Computed values

crystal & symmetry & system & functional & remark & result \\
\hline
aqueous cleavage of the Si-O bond of Si(OH)-O at a corner of the cage Si4O6, whose other corners bear H (a cluster model of SiO2) by acid hydrolysis with H3O⁺ & - & 3 further explicit waters, etchant at 1 mol/L, associative path & ωB97M-V/SMD//B3LYP-D4 & this method missed its lab check; probably too high, as the hydronium must stay beside the bond & gas-phase electronic part of the Gibbs energy barrier at 25 °C -28.1 kJ/mol; continuum solvation part of the Gibbs energy barrier at 25 °C 35.4 kJ/mol; zero-point part of the Gibbs energy barrier at 25 °C 3.4 kJ/mol; thermal enthalpy part of the Gibbs energy barrier at 25 °C -2.6 kJ/mol; entropic (-TΔS) part of the Gibbs energy barrier at 25 °C 59.7 kJ/mol \\
low-density amorphous InGaZnO₄ (5.24 g/cm³) & - & In atom (bonded to 6 O at 2.12 to 2.36 Å), defect-free, quenched sample 2 & r2SCAN meta-GGA & such values missed their lab check, which had only other elements; a learned potential made the glass & quadrupole coupling C_Q of ¹¹⁵In 99 MHz; field-gradient asymmetry η 0.84 \\
zinc-blende indium monophosphide & F-43m & phosphorus vacancy, in its lowest form at each charge & r2SCAN meta-GGA & - & lowest principal value of the elastic dipole (positive if it expands the crystal) (charge +1, Fermi level at the valence band top) -7.8 eV; middle principal value of the elastic dipole (positive if it expands the crystal) (charge +1, Fermi level at the valence band top) -2.3 eV; highest principal value of the elastic dipole (positive if it expands the crystal) (charge +1, Fermi level at the valence band top) -0.8 eV \\
S at the coincidence boundary between Mo (110) and Ru (0001) & - & one solute atom per 1.05 nm², matched at 15:16 surface cells, rotated by 24.7°, Ru strained by 3% and 0.9% & r2SCAN meta-GGA & not checked against measurements; an idealized interface, with no sites tried inside the Ru & segregation energy from a substitutional site in bulk Mo (negative if bound) (most stable site) -1.41 eV \\